compound, space group, system, functional, remark, result
rhombohedral Si2CGe, R3m, under +0.5% of biaxial strain in the (0001) plane (on the ordered crystal's own axes), r2SCAN, -, density of states within about 0.4 eV of the Fermi level 0.152 states/eV per atom
AuCu3-type ScIn3(111), Pm-3m, 10.3 Å film, PW91, doubtful: it includes the strain energy of another functional's geometry, surface energy 0.53 J/m²